Calculated properties

DFT-LDA run on Ta₅MoSi₈ (Amm2) (remark: doubtful: it includes the strain energy of another functional's geometry) finished: enthalpy of mixing ΔH_mix from the I4/mmm end members Mo₃Si₄ and Ta₃Si₄ = -0.271 meV/atom